Simulation summary

crystal; system; functional; remark; stable charge across the gap of monoclinic HfO2 [e]
O vacancy decorated with 2 F atoms near the (001) interface of monoclinic HfO2 on amorphous SiO2; at a depth of 0.8 Å in monoclinic HfO2 from interface 2; r2SCAN; "one site in one model; shallow levels aren't counted"; 0.00